VRuO$_3$(010) surface (P$\bar{1}$, #2), 12.7 Å thick; r²SCAN (remark: doubtful); N(E) within ~0.2 eV of E$_F$ 0.337 states/eV per atom; spin polarization near the Fermi level 85.34 %; maximum atom-resolved spin moment 1.388 Bohr magnetons
MgInBi(110) surface (F$\bar{4}$3m, #216), 7.4 Å thick; GGA-PBEsol; work function φ 4.0 eV
LaIrGe$_2$Si (I4mm, #107), neutral iridium-on-lanthanum antisite (IrLa), calculated in a cell of 25 atoms; MVS; N(E) within ~0.4 eV of E$_F$ 0.289 states/eV per atom
Rh2Pd7 (P-31m), (10-10) surface, 4.1 Å film; HSE; work function φ 4.4 eV
Ta6VFe (I4/mmm), (100) surface, 8.9 Å film; r²SCAN; N(E) within ~0.2 eV of E$_F$ 0.994 states/eV per atom
AcLaTl2TeSe3 (Pm); HSE; arithmetic mean of the Voigt and Reuss shear moduli 17.56 GPa; Young's modulus E in the Hill approximation 44.37 GPa; energy of mixing ΔE$_{mix}$ (reference states: AcLaTl$_2$Se$_4$ and AcLaTl$_2$Te$_4$, both in space group P2/m) 2.817 meV per atom; polycrystalline Poisson's ratio ν (Hill average) 0.264; longitudinal sound speed in the polycrystalline material 2.850 km s⁻¹; transverse sound velocity v$_t$ of the polycrystalline aggregate 1.614 km s⁻¹
monoclinic AlNbO4 (C2/m), (001) surface, 18.5 Å film; HSE06@PBE; EA 2.9 eV
Mg$_2$Zn$_6$S$_7$Se (Cm, #8), neutral vacancy on the magnesium sublattice (VMg) (site 2 of 2), supercell size: 32 atoms, reference: pure elements; GGA-PBEsol; E$_{form}$ 5.4 eV
FrPbCO3F (P-6m2), (11-20) surface, 10.8 Å film; r²SCAN+rVV10; EA 1.7 eV
BaCaCuO$_3$(100) surface (C2/m, #12), 6.2 Å thick; r²SCAN+D3(BJ)-ATM (remark: doubtful); work function φ 1.8 eV
ordered Hf$_{0.5}$Ti$_{1.5}$Pt$_3$ (Amm2, #38); GGA-PBEsol; average volume per atom 16 Å³ per atom
Ba$_2$SrTaO$_6$ (P2$_1$/c, #14), sodium on the strontium site (NaSr), 1 out of 4; r²SCAN+SOC; N(E) within ~0.4 eV of E$_F$ 0.993 states/eV per atom
SnGeSSe (P2$_1$/m, #11); r²SCAN+rVV10; calculated bandgap 1.0 eV
PbSn$_2$S$_2$Se(110) surface (Cmc2$_1$, #36), 17.0 Å thick; HSE (remark: doubtful: the cells may differ in a second way, such as a distortion that only some of them made, so their differences needn't come from the stated change); calculated minimum direct band gap 1.683 eV
Y$_7$AuO$_{12}$ (P1, #1), two dopants in close proximity; PET-OMat-S (machine-learned potential); energy change ΔE on forming the pair from isolated defects -1.524 eV
SrSiV$_2$O$_8$ (P$\bar{3}$, #147); r²SCAN; formation energy -2.9 eV per atom
Cu$_4$Hg$_2$PbGeS$_6$Se$_2$ (Cm, #8); GGA-PBEsol; formation energy -0.2 eV per atom
Ru$_3$Ir (P$\bar{6}$m2, #187); r²SCAN+SOC (remark: doubtful: it includes the strain energy of another functional's geometry); formation energy 0.0 eV per atom
TaRuCoAl (F$\bar{4}$3m, #216), zinc on the aluminum site (ZnAl), 1 out of 8; r²SCAN; ΔE$_{sub}$ 1.1 eV
ZrMoSi (Pnma, #62); HSE (remark: doubtful: it includes the strain energy of another functional's geometry); formation energy -0.8 eV per atom
Fe5Al3 (Im-3m), neutral Fe vacancy (next to 8 Fe), 32-atom cell; r²SCAN; N(E) within ~0.4 eV of E$_F$ 0.744 states/eV per atom; spin polarization near the Fermi level -56.48 %; total magnetization of the cell 45.7 Bohr magnetons; maximum atom-resolved spin moment 2.852 Bohr magnetons
HfMn2O3 (P-62c); DFT-LDA (remark: doubtful: it includes the strain energy of another functional's geometry); energy of mixing ΔE$_{mix}$ (reference states: HfO and MnO, both in space group P$\bar{6}$2m) -275.2 meV per atom
RuPt2CuAl8 (P422); DFT-LDA; N(E) within ~0.4 eV of E$_F$ 0.424 states/eV per atom
TiMo$_7$ (P2/m, #10); r²SCAN; N(E) within ~0.4 eV of E$_F$ 0.567 states/eV per atom